Calculated properties

| formula | symmetry | case | theory | remark | result |
|---|---|---|---|---|---|
| L12 Al3Sc | Pm-3m | Li on Sc's site | PBEsol | not checked against measurements | formation energy change ΔE_form for a -1.5% hydrostatic change in cell volume -19 meV; formation energy change ΔE_form for a +1.5% hydrostatic change in cell volume 16 meV; ΔE_f at -2% biaxial strain in the (001) plane -55 meV; ΔE_f at +2% biaxial strain in the (001) plane 20 meV; ΔE_f at -1% strain under uniaxial stress along [100] -9 meV; ΔE_f at +1% strain under uniaxial stress along [100] 5 meV |
| sapphire (alumina) | - | nickel in an interstitial position, minimum-energy configuration at every charge state | HSE06 | the supercell may bias an open shell's anisotropy; not checked against measurements | hydrostatic strain-induced shift in formation energy for charge state q = +1 at ΔV/V = -1.5%, with E_F at the valence band maximum 257 meV; hydrostatic strain-induced shift in formation energy for charge state q = +1 at ΔV/V = +1.5%, with E_F at the valence band maximum -248 meV; formation energy at -2% (001) biaxial strain relative to the unstrained crystal, charge state +1, Fermi level at the valence band maximum 413 meV; formation energy at +2% (001) biaxial strain relative to the unstrained crystal, charge state +1, Fermi level at the valence band maximum -182 meV; formation energy at -1% strain under [100] uniaxial stress relative to the unstrained crystal, charge state +1, energetically most favourable orientation, Fermi level at the valence band maximum 57 meV; formation energy at +1% strain under [100] uniaxial stress relative to the unstrained crystal, charge state +1, energetically most favourable orientation, Fermi level at the valence band maximum -57 meV |
| β-gallium oxide | C2/m | vacancy–indium defect pair (V_Ga–In_Ga), minimum-energy configuration at every charge state | HSE06 | the supercell may bias an open shell's anisotropy; not checked against measurements | hydrostatic strain-induced shift in formation energy for charge state q = -1 at ΔV/V = -1.5%, with E_F at the valence band maximum 98 meV; hydrostatic strain-induced shift in formation energy for charge state q = -1 at ΔV/V = +1.5%, with E_F at the valence band maximum -111 meV; formation energy at -2% (001) biaxial strain relative to the unstrained crystal, charge state -1, Fermi level at the valence band maximum 4 meV; formation energy at +2% (001) biaxial strain relative to the unstrained crystal, charge state -1, Fermi level at the valence band maximum -116 meV; formation energy change ΔE_form at the VBM for defect charge -1 (uniaxial stress ∥ [100], -1% strain) 33 meV; formation energy change ΔE_form at the VBM for defect charge -1 (uniaxial stress ∥ [100], +1% strain) -32 meV |
| aluminum nitride | - | hydrogen–carbon defect pair (H_i–C_N), minimum-energy configuration at every charge state | HSE06 | not checked against measurements | hydrostatic strain-induced shift in formation energy for charge state q = +1 at ΔV/V = -1.5%, with E_F at the valence band maximum 111 meV; hydrostatic strain-induced shift in formation energy for charge state q = +1 at ΔV/V = +1.5%, with E_F at the valence band maximum -110 meV; formation energy at -2% (001) biaxial strain relative to the unstrained crystal, charge state +1, Fermi level at the valence band maximum 134 meV; formation energy at +2% (001) biaxial strain relative to the unstrained crystal, charge state +1, Fermi level at the valence band maximum -127 meV; formation energy at -1% strain under [100] uniaxial stress relative to the unstrained crystal, charge state +1, energetically most favourable orientation, Fermi level at the valence band maximum 0 meV; formation energy at +1% strain under [100] uniaxial stress relative to the unstrained crystal, charge state +1, energetically most favourable orientation, Fermi level at the valence band maximum -54 meV |
| diamond cubic Si | Fd-3m | As on Si's site next to interstitial N, in its lowest form at each charge | HSE06 | - | ΔE^f (q = 0, hydrostatic, ΔV/V_0 = -1.5%) 96 meV; ΔE^f (q = 0, hydrostatic, ΔV/V_0 = +1.5%) -96 meV; strain-induced change in formation energy of the defect in charge state 0, most favourable orientation, (001) biaxial strain of -2% 32 meV; strain-induced change in formation energy of the defect in charge state 0, most favourable orientation, (001) biaxial strain of +2% -236 meV; E_form(ε = -1%) − E_form(ε = 0), uniaxial σ ∥ [110], q = 0, lowest-energy orientation -15 meV; E_form(ε = +1%) − E_form(ε = 0), uniaxial σ ∥ [110], q = 0, lowest-energy orientation -102 meV |
| diamond (carbon) | - | yttrium substitutional, minimum-energy configuration at every charge state | HSE06 | - | hydrostatic strain-induced shift in formation energy for charge state q = -1 at ΔV/V = -1.5%, with E_F at the valence band maximum 765 meV; hydrostatic strain-induced shift in formation energy for charge state q = -1 at ΔV/V = +1.5%, with E_F at the valence band maximum -751 meV; strain-induced change in formation energy of the defect in charge state -1 with the Fermi level at the valence band maximum, most favourable orientation, (001) biaxial strain of -2% 1618 meV; strain-induced change in formation energy of the defect in charge state -1 with the Fermi level at the valence band maximum, most favourable orientation, (001) biaxial strain of +2% -2043 meV; formation energy at -1% strain under [110] uniaxial stress relative to the unstrained crystal, charge state -1, energetically most favourable orientation, Fermi level at the valence band maximum 353 meV; formation energy at +1% strain under [110] uniaxial stress relative to the unstrained crystal, charge state -1, energetically most favourable orientation, Fermi level at the valence band maximum -528 meV |
| germanium | - | chromium substitutional, minimum-energy configuration at every charge state | HSE06 | - | ΔE^f (q = 0, hydrostatic, ΔV/V_0 = -1.5%) 25 meV; ΔE^f (q = 0, hydrostatic, ΔV/V_0 = +1.5%) -26 meV; strain-induced change in formation energy of the defect in charge state 0, most favourable orientation, (001) biaxial strain of -2% 16 meV; strain-induced change in formation energy of the defect in charge state 0, most favourable orientation, (001) biaxial strain of +2% -70 meV; E_form(ε = -1%) − E_form(ε = 0), uniaxial σ ∥ [110], q = 0, lowest-energy orientation 7 meV; E_form(ε = +1%) − E_form(ε = 0), uniaxial σ ∥ [110], q = 0, lowest-energy orientation -14 meV |
| 4H-silicon carbide | - | hydrogen–carbon defect pair (H_i–C_Si), minimum-energy configuration at every charge state | HSE06 | not checked against measurements | hydrostatic strain-induced shift in formation energy for charge state q = +1 at ΔV/V = -1.5%, with E_F at the valence band maximum -81 meV; hydrostatic strain-induced shift in formation energy for charge state q = +1 at ΔV/V = +1.5%, with E_F at the valence band maximum 77 meV; formation energy at -2% (001) biaxial strain relative to the unstrained crystal, charge state +1, Fermi level at the valence band maximum -8 meV; formation energy at +2% (001) biaxial strain relative to the unstrained crystal, charge state +1, Fermi level at the valence band maximum 114 meV; formation energy at -1% strain under [100] uniaxial stress relative to the unstrained crystal, charge state +1, energetically most favourable orientation, Fermi level at the valence band maximum -49 meV; formation energy at +1% strain under [100] uniaxial stress relative to the unstrained crystal, charge state +1, energetically most favourable orientation, Fermi level at the valence band maximum -10 meV |
| α-molybdenum disilicide | I4/mmm | lithium atom occupying a molybdenum lattice site | PBEsol | not checked against measurements | formation energy change ΔE_form for a -1.5% hydrostatic change in cell volume 15 meV; formation energy change ΔE_form for a +1.5% hydrostatic change in cell volume -26 meV; ΔE_f at -2% biaxial strain in the (001) plane -24 meV; ΔE_f at +2% biaxial strain in the (001) plane -102 meV; ΔE_f at -1% strain under uniaxial stress along [100] -4 meV; ΔE_f at +1% strain under uniaxial stress along [100] -19 meV |
| ferroelectric orthorhombic hafnium oxide | - | lutetium atom occupying a hafnium lattice site, minimum-energy configuration at every charge state | HSE06 | not checked against measurements | hydrostatic strain-induced shift in formation energy for charge state q = -1 at ΔV/V = -1.5%, with E_F at the valence band maximum 118 meV; hydrostatic strain-induced shift in formation energy for charge state q = -1 at ΔV/V = +1.5%, with E_F at the valence band maximum -109 meV; formation energy at -2% (001) biaxial strain relative to the unstrained crystal, charge state -1, Fermi level at the valence band maximum 177 meV; formation energy at +2% (001) biaxial strain relative to the unstrained crystal, charge state -1, Fermi level at the valence band maximum -169 meV; formation energy change ΔE_form at the VBM for defect charge -1 (uniaxial stress ∥ [100], -1% strain) 7 meV; formation energy change ΔE_form at the VBM for defect charge -1 (uniaxial stress ∥ [100], +1% strain) -5 meV |
| wurtzite beryllium oxide | P63mc | hydrogen in an interstitial position, minimum-energy configuration at every charge state | HSE06 | not checked against measurements | hydrostatic strain-induced shift in formation energy for charge state q = +1 at ΔV/V = -1.5%, with E_F at the valence band maximum 98 meV; hydrostatic strain-induced shift in formation energy for charge state q = +1 at ΔV/V = +1.5%, with E_F at the valence band maximum -98 meV; formation energy at -2% (001) biaxial strain relative to the unstrained crystal, charge state +1, Fermi level at the valence band maximum 168 meV; formation energy at +2% (001) biaxial strain relative to the unstrained crystal, charge state +1, Fermi level at the valence band maximum -55 meV; formation energy change ΔE_form at the VBM for defect charge +1 (uniaxial stress ∥ [100], -1% strain) 25 meV; formation energy change ΔE_form at the VBM for defect charge +1 (uniaxial stress ∥ [100], +1% strain) -9 meV |
| platinum | - | indium substitutional | PBEsol | this method missed its lab check | formation energy change ΔE_form for a -1.5% hydrostatic change in cell volume 94 meV; formation energy change ΔE_form for a +1.5% hydrostatic change in cell volume -94 meV; ΔE_f at -2% biaxial strain in the (111) plane 120 meV; ΔE_f at +2% biaxial strain in the (111) plane -69 meV; ΔE_f at -1% strain under uniaxial stress along [100] 11 meV; ΔE_f at +1% strain under uniaxial stress along [100] -11 meV |
| zinc-blende GaAs | F-43m | B on Ga's site next to a vacancy of As, in its lowest form at each charge | HSE06 | - | hydrostatic strain-induced shift in formation energy for charge state q = +3 at ΔV/V = -1.5%, with E_F at the valence band maximum 49 meV; hydrostatic strain-induced shift in formation energy for charge state q = +3 at ΔV/V = +1.5%, with E_F at the valence band maximum -56 meV; strain-induced change in formation energy of the defect in charge state +3 with the Fermi level at the valence band maximum, most favourable orientation, (001) biaxial strain of +2% 291 meV; formation energy at -1% strain under [110] uniaxial stress relative to the unstrained crystal, charge state +3, energetically most favourable orientation, Fermi level at the valence band maximum 169 meV; formation energy at +1% strain under [110] uniaxial stress relative to the unstrained crystal, charge state +3, energetically most favourable orientation, Fermi level at the valence band maximum 53 meV |
| MgO | Fm-3m | B on Mg's site, in its lowest form at each charge | HSE06 | not checked against measurements | hydrostatic strain-induced shift in formation energy for charge state q = +1 at ΔV/V = -1.5%, with E_F at the valence band maximum 51 meV; hydrostatic strain-induced shift in formation energy for charge state q = +1 at ΔV/V = +1.5%, with E_F at the valence band maximum -58 meV; strain-induced change in formation energy of the defect in charge state +1 with the Fermi level at the valence band maximum, most favourable orientation, (001) biaxial strain of -2% 111 meV; strain-induced change in formation energy of the defect in charge state +1 with the Fermi level at the valence band maximum, most favourable orientation, (001) biaxial strain of +2% -113 meV; formation energy at -1% strain under [110] uniaxial stress relative to the unstrained crystal, charge state +1, energetically most favourable orientation, Fermi level at the valence band maximum 31 meV; formation energy at +1% strain under [110] uniaxial stress relative to the unstrained crystal, charge state +1, energetically most favourable orientation, Fermi level at the valence band maximum -4 meV |
| anatase (titanium dioxide) | - | hydrogen–vacancy defect pair (H_i–V_Ti), minimum-energy configuration at every charge state | HSE06 | not checked against measurements | hydrostatic strain-induced shift in formation energy for charge state q = -3 at ΔV/V = -1.5%, with E_F at the valence band maximum 56 meV; formation energy at -2% (001) biaxial strain relative to the unstrained crystal, charge state -3, Fermi level at the valence band maximum 472 meV; formation energy at -1% strain under [100] uniaxial stress relative to the unstrained crystal, charge state -3, energetically most favourable orientation, Fermi level at the valence band maximum 107 meV |
| beta-silicon nitride | - | oxygen–carbon defect pair (O_N–C_N), minimum-energy configuration at every charge state | HSE06 | the pair may not be bound; the supercell may bias an open shell's anisotropy; not checked against measurements | hydrostatic strain-induced shift in formation energy for charge state q = +1 at ΔV/V = -1.5%, with E_F at the valence band maximum 63 meV; hydrostatic strain-induced shift in formation energy for charge state q = +1 at ΔV/V = +1.5%, with E_F at the valence band maximum -64 meV; formation energy at -2% (001) biaxial strain relative to the unstrained crystal, charge state +1, Fermi level at the valence band maximum 84 meV; formation energy at +2% (001) biaxial strain relative to the unstrained crystal, charge state +1, Fermi level at the valence band maximum -107 meV; formation energy at -1% strain under [100] uniaxial stress relative to the unstrained crystal, charge state +1, energetically most favourable orientation, Fermi level at the valence band maximum -5 meV; formation energy at +1% strain under [100] uniaxial stress relative to the unstrained crystal, charge state +1, energetically most favourable orientation, Fermi level at the valence band maximum -31 meV |
| α-quartz silica | - | oxygen–arsenic defect pair (O_i–As_Si), minimum-energy configuration at every charge state | HSE06 | not checked against measurements | hydrostatic strain-induced shift in formation energy for charge state q = +1 at ΔV/V = -1.5%, with E_F at the valence band maximum 33 meV; hydrostatic strain-induced shift in formation energy for charge state q = +1 at ΔV/V = +1.5%, with E_F at the valence band maximum -24 meV; formation energy at -2% (001) biaxial strain relative to the unstrained crystal, charge state +1, Fermi level at the valence band maximum 15 meV; formation energy at +2% (001) biaxial strain relative to the unstrained crystal, charge state +1, Fermi level at the valence band maximum 18 meV; formation energy at -1% strain under [100] uniaxial stress relative to the unstrained crystal, charge state +1, energetically most favourable orientation, Fermi level at the valence band maximum -1 meV; formation energy at +1% strain under [100] uniaxial stress relative to the unstrained crystal, charge state +1, energetically most favourable orientation, Fermi level at the valence band maximum -1 meV |
| cubic boron nitride | - | vacancy–carbon defect pair (V_B–C_N), minimum-energy configuration at every charge state | HSE06 | not checked against measurements | hydrostatic strain-induced shift in formation energy for charge state q = -2 at ΔV/V = -1.5%, with E_F at the valence band maximum 118 meV; hydrostatic strain-induced shift in formation energy for charge state q = -2 at ΔV/V = +1.5%, with E_F at the valence band maximum -130 meV; strain-induced change in formation energy of the defect in charge state -2 with the Fermi level at the valence band maximum, most favourable orientation, (001) biaxial strain of -2% -40 meV; strain-induced change in formation energy of the defect in charge state -2 with the Fermi level at the valence band maximum, most favourable orientation, (001) biaxial strain of +2% -693 meV; formation energy at -1% strain under [110] uniaxial stress relative to the unstrained crystal, charge state -2, energetically most favourable orientation, Fermi level at the valence band maximum -126 meV; formation energy at +1% strain under [110] uniaxial stress relative to the unstrained crystal, charge state -2, energetically most favourable orientation, Fermi level at the valence band maximum -231 meV |
| rutile germanium dioxide | P42/mnm | manganese atom occupying a germanium lattice site, minimum-energy configuration at every charge state | HSE06 | the supercell may bias an open shell's anisotropy; not checked against measurements | hydrostatic strain-induced shift in formation energy for charge state q = -1 at ΔV/V = -1.5%, with E_F at the valence band maximum 136 meV; hydrostatic strain-induced shift in formation energy for charge state q = -1 at ΔV/V = +1.5%, with E_F at the valence band maximum -132 meV; formation energy at -2% (001) biaxial strain relative to the unstrained crystal, charge state -1, Fermi level at the valence band maximum 327 meV; formation energy at +2% (001) biaxial strain relative to the unstrained crystal, charge state -1, Fermi level at the valence band maximum -269 meV; formation energy change ΔE_form at the VBM for defect charge -1 (uniaxial stress ∥ [100], -1% strain) 46 meV; formation energy change ΔE_form at the VBM for defect charge -1 (uniaxial stress ∥ [100], +1% strain) -36 meV |
| zinc-blende SiGe | F-43m | phosphorus–gallium defect pair (P_Ge–Ga_Si), ordered phase of the alloy, minimum-energy defect configuration at each q | HSE06 | not checked against measurements | ΔE^f (q = 0, hydrostatic, ΔV/V_0 = -1.5%) -20 meV; ΔE^f (q = 0, hydrostatic, ΔV/V_0 = +1.5%) 18 meV; strain-induced change in formation energy of the defect in charge state 0, most favourable orientation, (001) biaxial strain of -2% -39 meV; strain-induced change in formation energy of the defect in charge state 0, most favourable orientation, (001) biaxial strain of +2% 26 meV; E_form(ε = -1%) − E_form(ε = 0), uniaxial σ ∥ [110], q = 0, lowest-energy orientation -10 meV; E_form(ε = +1%) − E_form(ε = 0), uniaxial σ ∥ [110], q = 0, lowest-energy orientation 6 meV |
| bixbyite In2O3 | Ia-3 | S on O's site, in its lowest form at each charge | HSE06 | not checked against measurements | hydrostatic strain-induced shift in formation energy for charge state q = +2 at ΔV/V = -1.5%, with E_F at the valence band maximum 247 meV; hydrostatic strain-induced shift in formation energy for charge state q = +2 at ΔV/V = +1.5%, with E_F at the valence band maximum -244 meV; strain-induced change in formation energy of the defect in charge state +2 with the Fermi level at the valence band maximum, most favourable orientation, (001) biaxial strain of -2% 110 meV; strain-induced change in formation energy of the defect in charge state +2 with the Fermi level at the valence band maximum, most favourable orientation, (001) biaxial strain of +2% -442 meV; formation energy at -1% strain under [110] uniaxial stress relative to the unstrained crystal, charge state +2, energetically most favourable orientation, Fermi level at the valence band maximum -12 meV; formation energy at +1% strain under [110] uniaxial stress relative to the unstrained crystal, charge state +2, energetically most favourable orientation, Fermi level at the valence band maximum -105 meV |
| B20 cobalt monosilicide | - | sulfur atom occupying a silicon lattice site | PBEsol | not checked against measurements | formation energy change ΔE_form for a -1.5% hydrostatic change in cell volume 6 meV; formation energy change ΔE_form for a +1.5% hydrostatic change in cell volume -8 meV; ΔE_f at -2% biaxial strain in the (001) plane -20 meV; ΔE_f at +2% biaxial strain in the (001) plane -45 meV; ΔE_f at -1% strain under uniaxial stress along [100] -2 meV; ΔE_f at +1% strain under uniaxial stress along [100] -6 meV |
| fluorite-type cobalt disilicide | - | antimony atom occupying a cobalt lattice site | PBEsol | not checked against measurements | formation energy change ΔE_form for a -1.5% hydrostatic change in cell volume 382 meV; formation energy change ΔE_form for a +1.5% hydrostatic change in cell volume -372 meV; ΔE_f at -2% biaxial strain in the (001) plane 390 meV; ΔE_f at +2% biaxial strain in the (001) plane -412 meV; ΔE_f at -1% strain under uniaxial stress along [100] 58 meV; ΔE_f at +1% strain under uniaxial stress along [100] -62 meV |
| monoclinic zirconia | - | nitrogen–carbon defect pair (N_O–C_O), minimum-energy configuration at every charge state | HSE06 | not checked against measurements | hydrostatic strain-induced shift in formation energy for charge state q = +3 at ΔV/V = -1.5%, with E_F at the valence band maximum 74 meV; hydrostatic strain-induced shift in formation energy for charge state q = +3 at ΔV/V = +1.5%, with E_F at the valence band maximum -136 meV; formation energy at -2% (001) biaxial strain relative to the unstrained crystal, charge state +3, Fermi level at the valence band maximum -7 meV; formation energy at +2% (001) biaxial strain relative to the unstrained crystal, charge state +3, Fermi level at the valence band maximum -198 meV; formation energy change ΔE_form at the VBM for defect charge +3 (uniaxial stress ∥ [100], -1% strain) -41 meV; formation energy change ΔE_form at the VBM for defect charge +3 (uniaxial stress ∥ [100], +1% strain) 23 meV |